We ran ωB97X-D3(BJ) on the reactant complex (RC) for the ligand-exchange reaction ScHBr2 + BH3 → ScH2Br + BH2Br in the gas phase (spin singlet) and found that its Mayer bond order for the additional inter-reactant H-B bond is 0.67 and its overall charge on the first reactant's atoms by Hirshfeld (stockholder) partitioning is 0.18 e.